Formula & System & Method & Zero point energy (ZPE) [eV] \\
\hline
gaseous ReO2H⁻ & doublet, anion of: hydridodioxorhenium & ωB97X-D3(BJ) & 0.319 \\